Computed values

| Crystal | Space group | System | Functional | Remark | Vacuum work function [eV] |
|---|---|---|---|---|---|
| Mo2Ti3 | #166 | (0001) surface, film thickness 4.6 Å | r²SCAN+SOC | - | 3.6 |
| OsKOCl4 | - | 2D slab | mBEEF | - | 7.2 |
| Ga2Zn3Ag2 | #12 | (100) surface, film thickness 8.6 Å | DFT-PBEsol | - | 4.4 |
| IrRu5Nb4 | #2 | (001) surface, film thickness 12.2 Å | DFT-HSE06 | - | 3.9 |
| Co3Fe2 | - | film with its surfaces parallel to the (0001) planes, ~10 Å thick ({111} of the parent cubic lattice), outermost Fe replaced by Mn | PBEsol+SOC | doubtful | 5.4 |
| CoNi2Ga3 | P4/mmm | (101) surface, 10.7 Å film | optPBE-vdW | - | 4.5 |
| VHf2S6 | #148 | 2D slab, 1L | r²SCAN+rVV10 | - | 6.3 |
| PdIrGe2 | #31 | (100) surface, film thickness 5.4 Å | DFT-r2SCAN | - | 4.7 |
| Zr3Ti2N5 | I4/mmm | (110) surface, 8.9 Å film | r²SCAN+D3(BJ)-ATM | - | 2.1 |
| Ni3Al (trinickel aluminide) | #59 | (001) surface, film thickness 4.3 Å | HSEsol | - | 4.9 |
| Al2AuSc3 | #123 | (110) surface, film thickness 4.8 Å | AM05 | - | 2.9 |
| Y2Ni6B | - | (111) film, about 9 Å thick (on the ordered crystal's own axes), with Er for the outermost Y | DFT-HSE06 | - | 3.5 |
| RuCaBa2O6 | #225 | (110) surface, film thickness 8.8 Å | vdW-DF2 | not the ground state | 4.2 |
| Au5Sc | #189 | (10-10) surface, film thickness 8.6 Å | DFT-HSE06 | - | 4.6 |
| La3Pd3Ge | Imm2 | (010) surface, 8.6 Å film | r²SCAN+SOC | - | 3.2 |
| RbK2OsO4 | I-4m2 | (100) surface, 12.7 Å film | DFT-PBEsol | - | 3.3 |
| YGeBi | #63 | (001) surface, film thickness 12.4 Å | DFT-r2SCAN | - | 3.8 |
| Au2In6Sn | P-3m1 | (10-10) surface, 8.0 Å film | DFT-r2SCAN | - | 4.1 |
| GeSiC | #119 | (100) surface, film thickness 10.0 Å | r²SCAN+D3(BJ) | doubtful | 4.6 |
| MoCoP2 | #194 | (10-10) surface, film thickness 14.2 Å | DFT-r2SCAN | - | 5.0 |
| Ir5VNb4 | #123 | (101) surface, film thickness 11.2 Å | DFT-HSE06 | - | 4.1 |
| SrCu2Si2 | I4/mmm | (100) surface, 8.3 Å film | DFT-r2SCAN | - | 3.9 |
| Sc4InBiN2 | P-6m2 | (11-20) surface, 4.9 Å film | DFT (LDA) | - | 3.7 |
| NiAl12 | Im-3 | (001) surface, 7.5 Å film | DFT-r2SCAN | - | 4.0 |
| CuAg4 | #63 | (100) surface, film thickness 7.9 Å | DFT-PBEsol | - | 4.3 |
| RhNaS2 | #164 | (11-20) surface, film thickness 3.6 Å | HSE12s | - | 5.2 |
| RuZr5 | #12 | (100) surface, film thickness 20.5 Å | DFT-r2SCAN | - | 3.4 |
| AlAuTa2 | #123 | (110) surface, film thickness 6.0 Å | r²SCAN+rVV10 | - | 4.1 |
| Sn2Pt4YCa | #187 | (11-20) surface, film thickness 4.5 Å | DFT-HSE06 | - | 3.7 |
| RhIr2Fe | - | film with its surfaces parallel to the (100) planes, film thickness ca. 8 Å, Miller indices {110} referred to the underlying tetragonal lattice | DFT-r2SCAN | - | 5.0 |
| LiTl | Pm-3m | (110) surface, 12.1 Å film | r²SCAN+SOC | doubtful | 3.7 |
| Sc3ZrPd2 | P4/mmm | (110) surface, 9.3 Å film | v2-sregTM | - | 3.6 |